Simulation summary

## InAl3As4 (space group P-43m, No. 215), titanium at an interstitial site (Ti_i), an ordered alloy
HSE results
shortest Ti–As bond length, q = +3: 2.45 Å
shortest Ti–Al bond length, q = +2: 2.71 Å
shortest Ti–Al bond length, q = +1: 2.66 Å